{"compound": "aqueous cleavage of the Ge-S bond of Ge(OH)3-SGeH3 (a cluster model of sulfur-passivated germanium) by HF with H3O⁺", "system": "1 M pre-complexed etchant, +3 explicit H2O, associative route", "method": "LC-ωPBE-D3(BJ)/SMD//B3LYP-D4", "remark": "this method missed its lab check", "Gibbs free energy of the reactant complex relative to the separated reactants at 25 °C [kJ/mol]": 20.2, "relative Gibbs energy of intermediate 1 (adduct, 25 °C, separated reactants = 0) [kJ/mol]": 53.1, "relative Gibbs energy of TS2 (hydrogen transfer, 25 °C, separated reactants as zero) [kJ/mol]": 71.5, "second-intermediate free energy referenced to the free reactants (adduct, 25 °C) [kJ/mol]": 54.1, "G_rel of the product complex (25 °C, reference: infinitely separated reactants) [kJ/mol]": 40.7}
{"compound": "monoclinic ZnGaInO4", "space_group": "P2/m", "system": "F_i center, Ga and Zn ordered in rows, charge +2, spin 3/2, about Cs symmetry, nucleus: O with 1 Ga at 1.90 Å and 2 Zn at 2.03 Å, with the most spin", "method": "PBEsol on HSE06 geometries", "isotropic hyperfine parameter a for ¹⁷O [MHz]": -8.11, "axial component of the ¹⁷O hyperfine tensor, (A∥ − A_iso)/2 [MHz]": -23.0, "oxygen-17 quadrupole coupling constant (QCC) [MHz]": -5.36, "Voronoi spin population of the atom [electrons]": 0.442}
{"compound": "4H-SiC", "system": "B_i center, polytype 4H, defect charge +1, defect conc. 1E20/cm3, excl. free-carrier scattering", "method": "r2SCAN + T-matrix and Boltzmann transport", "remark": "this method missed its lab check on dopants that give free carriers; the defect's scattering is probably a little low", "mean phonon relaxation rate due to defect scattering at 2 THz [ns⁻¹]": 0.062, "mean phonon relaxation rate due to defect scattering at 3 THz [ns⁻¹]": 0.39, "mean phonon relaxation rate due to defect scattering at 4 THz [ns⁻¹]": 1.8, "mean phonon relaxation rate due to defect scattering at 6 THz [ns⁻¹]": 51, "mean phonon relaxation rate due to defect scattering at 8 THz [ns⁻¹]": 99, "mean phonon relaxation rate due to defect scattering at 12 THz [ns⁻¹]": 110}
{"compound": "bcc-Mo(110)/fcc-Cu(111) interface at an interfacial N coverage of 7.8 atoms nm⁻²", "system": "stacking from bottom to top, 11:14 coincidence cell, strain ≤ 1.7%, close-packed rows rotated by 4° from one crystal to the next", "method": "r²SCAN", "remark": "an idealized interface", "Bader charge of interlayer N, averaged over atoms [e]": -1.45, "smallest distance between an nitrogen atom and any copper atom [angstrom]": 1.98, "smallest distance between an nitrogen atom and any molybdenum atom [angstrom]": 1.95}
{"compound": "amorphous In-Ga-Zn-O (In:Ga:Zn = 1:3:2)", "system": "Ga atom (bonded to 4 O; to 5 O without the defect; 2.42 Å from the defect) at an O vacancy holding one H (charge -1; as H on metal; the missing O was bonded to 3 Ga and 1 Zn; nearest metals Ga at 2.0 Å, Ga at 2.2 Å, Ga at 2.4 Å, Zn at 2.4 Å and Ga at 3.0 Å)", "method": "HSE06 on r2SCAN geometries", "remark": "such values missed their lab check; a learned potential made the glass; it may ionize in a larger cell; metals trap two of the electrons, and in HSE06 such forms are almost never as stable as charge +1; includes a lasting rearrangement of the glass", "nuclear quadrupole coupling constant C_Q of ⁷¹Ga [MHz]": -21.0}
{"compound": "NH2/NH-terminated β-Si3N4(0001) (6.0 NH2/nm², 6.0 NH/nm²)", "system": "etch step (*N)2(*NH)Si(OH) + HCOOH(g) → (*N)(*NH)Si(OCHO)(OH) + *NH (HCOOH breaking the Si-N back bond (to *N)), A_cell = 1.50 nm²", "method": "transition-state theory on HSE06-D3(BJ)//r2SCAN+rVV10 with a ωB97M-V cluster correction", "remark": "r2SCAN+rVV10 missed its lab check on barriers; a higher saddle may lie on the way", "log10 reaction rate (s⁻¹ per free site, from gas, 1 Torr, 25 °C)": -20.5, "log10 reaction rate (s⁻¹ per free site, from gas, 1 Torr, 250 °C)": -11.4, "log10 reaction rate (s⁻¹ per free site, from gas, 1 Torr, 600 °C)": -6.3, "log10 of the rate constant in s⁻¹ for reaction from the adsorbed state at 25 °C": -20.2, "log10 of the rate constant in s⁻¹ for reaction from the adsorbed state at 250 °C": -6.2, "log10 of the rate constant in s⁻¹ for reaction from the adsorbed state at 600 °C": 1.2}
{"compound": "HiPr-amd adsorbed on Ni-terminated δ-Ni2Si(100) (axes b < a < c)", "system": "HiPr-amd: N,N'-diisopropylacetamidine", "method": "rev-vdW-DF2", "change in zero-point energy upon adsorption [eV]": 0.06, "adsorbate net charge from Bader charge analysis [e]": 0.07, "work-function difference between the surface with and without the adsorbate, one adsorbate per 1.57 nm² [eV]": -1.19, "highest harmonic wavenumber of the adsorbate [cm-1]": 3150}
{"compound": "tetragonal WSi2", "space_group": "I4/mmm", "system": "Au diffusion via vacancies, on the W sublattice, in a pair with one W vacancy", "method": "optB86b-vdW on r2SCAN geometries", "remark": "not checked against measurements; may not be converged with the cell's size", "impurity–vacancy binding energy (positive if attractive) [eV]": 0.42}
{"compound": "gas-phase dissociation Sc(OMe) → Sc + OCH3", "method": "PBE0-D3(BJ)//ωB97X-D3(BJ)", "remark": "not checked against measurements", "bond dissociation energy D_0 [eV]": 4.37}
{"compound": "Cu2O(100) with a bridging OH density of 5.6 nm⁻², as a model of the native oxide on Cu", "system": "bis(cyclopentadienyl)ruthenium adsorbed, in-plane cell area 1.43 nm²", "method": "rev-vdW-DF2//r2SCAN+rVV10", "remark": "not checked against measurements", "non-dissociative adsorption energy (negative if bound) [eV]": -0.66}
{"compound": "otherwise H-covered Si(110)", "system": "reaction Ge2H6(g) → GeH3* + GeH3* (dissociative adsorption) at two bonded surface atoms (bare Si and bare Si), 1.25 nm² cell", "method": "RPBE//r2SCAN+rVV10", "remark": "not checked against measurements; other bonds change too; the product isn't quite the equation's", "energy of reaction, from isolated reactants to product [eV]": -0.24}
{"compound": "the reaction 3 AlH3(N(CH3)3)(g) + MoF6(g) → Mo(s) + 3 AlHF2(g) + 3 N(CH3)3(g) + 3 H2(g)", "method": "CCSD(T) with measured sublimation enthalpies", "Δ_rH(298 K) [eV]": -7.68}